{"compound": "Ga3Ir2Co", "space_group": "P4/mmm, No. 123", "system": "Ir-193 Mossbauer data", "method": "r²SCAN", "Ir quadrupole splitting [mm/s]": 0.41, "Vzz(Ir) [×10²¹ V/m²]": 2.68, "η of the EFG at Ir": 0.00}
{"compound": "Zn2AuPd8", "space_group": "C2/m, No. 12", "method": "r²SCAN", "Vzz(Au) [×10²¹ V/m²]": 2.61, "η of the EFG at Au": 0.52, "magnitude of e²qQ/h at the Au site [MHz]": 34.5, "maximum gold nuclear quadrupole resonance (NQR) frequency [MHz]": 18.0}
{"compound": "IrRhV2", "space_group": "P4/mmm, No. 123", "method": "r2SCAN+SOC", "MAE/V [MJ/m³]": 0.24, "magnetic anisotropy energy (MAE) [meV per magnetic atom]": 0.040}
{"compound": "ZrSiO4 (zirconium silicate)", "space_group": "I4_1/amd, No. 141", "system": "F_{O}-F_{O} complex", "method": "r²SCAN", "remark": "F_O–F_O(0) is lower with its parts further apart; the host may rearrange around F_O–F_O(0)", "metastable charge-state transition level (0/+) referenced to the VBM [eV]": 3.71}
{"compound": "SnAu2Tb2", "space_group": "P4/mbm, No. 127", "method": "r²SCAN", "Vzz(Au) [×10²¹ V/m²]": -12.9, "η of the EFG at Au": 0.68, "magnitude of e²qQ/h at the Au site [MHz]": 171, "maximum gold nuclear quadrupole resonance (NQR) frequency [MHz]": 91.7}
{"compound": "CdP4 (cadmium tetraphosphide)", "space_group": "P2_1/c, No. 14", "system": "C_{P} center, 4e site (0.4, 0.6, 0.1)", "method": "HSE06", "charge-state transition level (−/0) referenced to the VBM [eV]": 0.02, "charge-state transition level (−/0) under the CBM [eV]": 1.01}
{"compound": "CrMgRb2F6", "space_group": "I4/mmm, No. 139", "method": "r2SCAN+U", "theoretical band gap [eV]": 2.43}
{"compound": "Bi2Au", "space_group": "Pa-3, No. 205", "method": "r2SCAN+rVV10", "formation enthalpy with spin-orbit coupling [eV per atom]": 0.026}
{"compound": "AuIr3LaB", "space_group": "P6/mmm, No. 191", "system": "Ir-193 Mossbauer data", "method": "r²SCAN", "Ir quadrupole splitting [mm/s]": -4.03, "Vzz(Ir) [×10²¹ V/m²]": -24.2, "η of the EFG at Ir": 0.72}
{"compound": "Sc2Cu2Ge4O13", "space_group": "P2_1/m, No. 11", "method": "r²SCAN", "Cu a-axis RMS displacement at 298 K [Å]": 0.105, "rms displacement of Cu along the b axis at 298 K [Å]": 0.109, "rms displacement of Cu along c at 298 K [Å]": 0.069, "Sc a-axis RMS displacement at 298 K [Å]": 0.075, "rms displacement of Sc along the b axis at 298 K [Å]": 0.071, "rms displacement of Sc along c at 298 K [Å]": 0.066}
{"compound": "IrNiSb", "space_group": "P4/nmm, No. 129", "method": "r²SCAN", "Vzz(Ir) [×10²¹ V/m²]": -7.10, "η of the EFG at Ir": 0.00}
{"compound": "Ti2ZrPb3O9", "space_group": "Cm, No. 8", "system": "Nb_{Ti} center, Wyckoff site 2a, (x, y, z) = (0.31, 0, 0.82), atomic chemical potentials minimizing the defect formation energy", "method": "r2SCAN with HSE06 band edges", "remark": "further charges may be stable", "defect formation energy at mid-gap [eV]": -0.34}
{"compound": "La8Co3Au2", "space_group": "C2/m", "method": "r²SCAN", "Vzz(Au) [×10²¹ V/m²]": 7.16, "η of the EFG at Au": 0.41, "magnitude of e²qQ/h at the Au site [MHz]": 94.7, "maximum gold nuclear quadrupole resonance (NQR) frequency [MHz]": 48.6}
{"compound": "Fe3Nb2Ge", "space_group": "P6_3/mmc, No. 194", "method": "r2SCAN+SOC", "orbital moment of Nb for c-axis magnetisation [μ_B]": 0.004, "orbital moment of Fe for c-axis magnetisation [μ_B]": 0.050, "orbital moment μL of Fe for spins parallel to the a axis [μ_B]": 0.055}
{"compound": "TaCa4N4", "space_group": "P-1, No. 2", "method": "r²SCAN", "energy above hull (E_hull) [meV/atom]": 0.0, "cohesive energy (E_coh) [eV per atom]": 5.24, "formation enthalpy with spin-orbit coupling [eV per atom]": -1.299}
{"compound": "BiLaBa2O6", "space_group": "C2/m, No. 12", "system": "Bi_{La} center, at the chemical potential limit most favorable to the defect", "method": "r2SCAN with HSE06 band edges", "remark": "further charges may be stable", "defect formation energy at mid-gap [eV]": -0.07}